{"compound": "SiH3 adsorbed on Si-terminated CoSi2(111) precovered with 2.7 Me-amd per nm²", "system": "1.49 nm² cell, Me-amd: N,N'-dimethylacetamidinate", "method": "optB88-vdW//rev-vdW-DF2", "remark": "the same calculation in rev-vdW-DF2 missed its lab check on clean surfaces; the layer has a lower arrangement that the search missed; the clean surface's cell may differ in width", "change in adsorption energy relative to the clean surface (positive = weaker binding) [eV]": -0.35}
{"compound": "TaF₅* on TaSi₂(101̄2) (Si-terminated) with 6.5 I per nm² pre-adsorbed", "system": "1.53 nm² cell", "method": "rev-vdW-DF2", "remark": "this method missed its lab check on clean surfaces; the surface itself rearranges; an adsorbed state may be short-lived; the search may have missed a lower arrangement of the layer; it binds differently on the clean surface", "change in adsorption energy relative to the clean surface (positive = weaker binding) [eV]": 0.22}